{"formula": "•Si≡O_3 centre near the polar-face 4H-SiC/SiO₂ interface", "case": "4.6 Å into the amorphous SiO2 from interface 1, the Si face, (0001), of 4H-SiC against SiO2, total charge 0, reaction: Si• + H2 → Si-H + H", "xc": "HISS", "remark": "one path at one site in one model; the same calculation in HSE06 missed its lab check", "energy of the initial state relative to the neutral dangling bond alone and H2 in the gas [eV]": 0.02, "energy of the transition state relative to the neutral dangling bond alone and H2 in the gas [eV]": 0.50, "energy of the final state relative to the neutral dangling bond alone and H2 in the gas [eV]": 0.24, "reaction energy from separated reactants to separated products [eV]": 0.21}
{"formula": "near-interface Ge dangling bond with two O and one Ge back-bonds at GeO₂ on Ge(001) (model 2)", "case": "1.1 Å into the amorphous GeO2 from interface 1, total charge 0, reaction: Ge• + H2 → Ge-H + H", "xc": "LC-ωPBE", "remark": "one path at one site in one model; not checked against measurements", "energy of the initial state relative to the neutral dangling bond alone and H2 in the gas [eV]": 0.12, "energy of the transition state relative to the neutral dangling bond alone and H2 in the gas [eV]": 1.20, "reaction energy from separated reactants to separated products [eV]": 1.09}
{"formula": "SiO₂/Si(110)", "case": "Si dangling bond (backed by three Si, a centre of the Pb family) near the interface, 0.7 Å into the Si from interface 2, total charge 0, reaction: Si• + H2 → Si-H + H", "xc": "RPBE", "remark": "one path at one site in one model; the released atom ends up bonded, not free; the same calculation in HSE06 missed its lab check", "energy of the initial state relative to the neutral dangling bond alone and H2 in the gas [eV]": 0.87, "energy of the transition state relative to the neutral dangling bond alone and H2 in the gas [eV]": 1.76, "energy of the final state relative to the neutral dangling bond alone and H2 in the gas [eV]": 1.07, "reaction energy from separated reactants to separated products [eV]": 1.42}
{"formula": "a Si dangling bond (backed by three Si) near the interface of SiO2 on Si0.75Ge0.25(001) strained to Si", "case": "0.8 Å into the Si0.75Ge0.25 from interface 2, total charge 0, reaction: Si• + H2 → Si-H + H", "xc": "r2SCAN+rVV10", "remark": "one path at one site in one model; the released atom ends up bonded, not free; an end point may not be fully relaxed; the same calculation in HSE06 missed its lab check", "energy of the initial state relative to the neutral dangling bond alone and H2 in the gas [eV]": 0.16, "energy of the transition state relative to the neutral dangling bond alone and H2 in the gas [eV]": 1.23, "reaction energy from separated reactants to separated products [eV]": 1.26}